Simulation summary

We ran HSE06 on the B<sub>Si</sub>–P<sub>Si</sub> center in β-Si<sub>3</sub>N<sub>4</sub> in P6<sub>3</sub>/m (charge -1, spin 1/2, about C1 symmetry, nucleus: N with 1 B at 1.60 Å, 1 P at 1.67 Å and 1 Si at 1.76 Å, 1.67 Å from the atom with the most spin) (remark: this charge is never the stable one) and found that its a<sub>iso</sub>(¹⁴N) is 61.2 MHz, its ¹⁴N anisotropic hyperfine constant b (A∥ = a + 2b) is 4.40 MHz, its e²Qq/h (¹⁴N) is -2.53 MHz, its η<sub>Q</sub> is 0.67, its atomic spin population (Voronoi partitioning) is 0.099 electrons and its s-projected spin magnetization within the atom's PAW sphere is 0.019 electrons. When the B<sub>Ga</sub>–V<sub>Ga</sub> center in Ga1 N1 (charge 0, spin 3/2, about C1 symmetry, nucleus: N with 3 Ga at 1.92 to 1.94 Å, 3.91 Å from the atom with the most spin) is calculated with r2SCAN on HSE06 geometries (remark: in a test radical the isotropic part was over 25% off the all-electron value), the a<sub>iso</sub>(¹⁴N) is 19.0 MHz and the ¹⁴N anisotropic hyperfine constant b (A∥ = a + 2b) is 11.7 MHz.